ScFeGa5 (No. 123)
functional: r2SCAN meta-GGA
largest atom-resolved magnetic moment: 1.98 μ_B
magnetic polarization J: 0.00 T
absolute value of the spin polarization at EF: 0.00 %
energy gain of the FM state over the most stable alternative spin configuration: -201 meV per magnetic atom

FeGa15Si8Te8 (No. 5)
functional: r²SCAN+rVV10
largest atom-resolved magnetic moment: 2.73 μ_B
magnetic polarization J: 0.00 T
energy gain of the FM state over the most stable alternative spin configuration: -7 meV per magnetic atom

Zn2Sc2O5 (No. 160), (01-18) surface
functional: r2SCAN meta-GGA
γ_surf: 1.11 J/m^2

La2SnSb (No. 166)
functional: r²SCAN+rVV10
average surface energy γ_avg of the Wulff particle: 0.66 J/m^2
Wulff area fraction of the main facet family: 77 %
flatness of the equilibrium crystal shape: 1
elongation ratio of the Wulff shape: 1.14
sphericity Ψ of the equilibrium particle shape: 0.87
nanoparticle formation energy (size 5 nm): -0.895 eV per atom

NaMg4P3 (No. 166)
functional: the RPA on formation and cohesion (on r²SCAN's orbitals)
formation energy from exact exchange plus RPA correlation (EXX+RPA): -0.81 eV per atom
RPA cohesive energy: 2.87 eV per atom

LiNd4Se5 (No. 87)
functional: r2SCAN meta-GGA
bulk elastic modulus: 66 GPa

AgBrF5 (P-1)
functional: r²SCAN+D4
bulk elastic modulus: 19 GPa

Sc2SnP (No. 166), (10-14) surface
functional: r2SCAN meta-GGA
γ_surf: 0.84 J/m^2